First-principles data

formula; theory; remark; E_b of the adatom relative to the free atom (negative = bound) [eV]
single V atom adsorbed on monolayer 1T-HfS2; r2SCAN+rVV10; "this method missed its lab check on metal adatoms; relaxed in another spin state, of nearly the same energy; may depend on the cell and k-mesh"; -3.364
lone Ta ad-atom directly on TiC(100), with no layer in between; RPBE; the same calculation in r2SCAN+rVV10 missed its lab check on metal adatoms; -4.955
a single Ga adatom on monolayer WSe2; HSE06+D3(BJ)//r2SCAN+rVV10; the same calculation in r2SCAN+rVV10 missed its lab check on metal adatoms; -1.074
isolated Ni adatom on Pt(111) under 3% biaxial compressive strain; r2SCAN+rVV10; "this method missed its lab check on metal adatoms; the program warned about an electronic state"; -4.114
isolated Mn adatom on Mo(110) under 1.5% biaxial compressive strain; r2SCAN+rVV10; this method missed its lab check on metal adatoms; -3.324
a single Rh adatom on monolayer WS2; PBEsol; the same calculation in r2SCAN+rVV10 missed its lab check on metal adatoms; -3.569
a single Cu adatom on Zn(0001); r2SCAN+rVV10; this method missed its lab check on metal adatoms; -2.235
single B atom adsorbed on the pristine β-Mo2N(001) surface; r2SCAN+rVV10; "not checked against measurements; the slab's magnetism may be an artefact"; -7.118